When NiSr3Ba (Pmn21) is calculated with r2SCAN+rVV10, the field gradient Vzz (Ba) is -2.79 ×10²¹ V/m², the field gradient's asymmetry (Ba) is 0.25, the quadrupole coupling size (Ba) is 15.9 MHz, the highest NQR line (Ba) is 8.03 MHz, the field gradient Vzz (Ni) is 2.45 ×10²¹ V/m² and the field gradient's asymmetry (Ni) is 0.09.
When La2PtGa (P21/m) is calculated with r²SCAN, the field gradient Vzz (Pt) is 32.3 ×10²¹ V/m² and the field gradient's asymmetry (Pt) is 0.31.
We ran r²SCAN on BiSn2Ba8 (C2/m) and found that its field gradient Vzz (Sn) is 5.74 ×10²¹ V/m², its field gradient's asymmetry (Sn) is 0.14, its field gradient Vzz (Bi) is 20.1 ×10²¹ V/m², its field gradient's asymmetry (Bi) is 0.91, its quadrupole coupling size (Bi) is 205 MHz and its highest NQR line (Bi) is 31.7 MHz.
When HgAg2F5 (C2/c) is calculated with r²SCAN, the field gradient Vzz (Ag) is -4.74 ×10²¹ V/m², the field gradient's asymmetry (Ag) is 0.03, the field gradient Vzz (Hg) is -27.2 ×10²¹ V/m², the field gradient's asymmetry (Hg) is 0.71, the quadrupole coupling size (Hg) is 255 MHz and the highest NQR line (Hg) is 138 MHz.
When Au2AgPt (P4/mmm) is calculated with r²SCAN, the field gradient Vzz (Pt) is -0.78 ×10²¹ V/m², the field gradient's asymmetry (Pt) is 0.00, the field gradient Vzz (Au) is 1.26 ×10²¹ V/m² and the field gradient's asymmetry (Au) is 0.00.
When PtMoTi3 (Cmcm) is calculated with r²SCAN, the field gradient Vzz (Pt) is 4.33 ×10²¹ V/m² and the field gradient's asymmetry (Pt) is 0.26.
We ran r²SCAN on ZnAuRh (P63/mmc) and found that its field gradient Vzz (Au) is -3.61 ×10²¹ V/m², its field gradient's asymmetry (Au) is 0.00, its quadrupole coupling size (Au) is 47.7 MHz and its highest NQR line (Au) is 23.9 MHz.
When Al3Ir2 (P-3m1) is calculated with r²SCAN, the field gradient Vzz (Ir) is -1.91 ×10²¹ V/m², the field gradient's asymmetry (Ir) is 0.00, the quadrupole coupling size (Ir) is 37.8 MHz and the highest NQR line (Ir) is 18.9 MHz.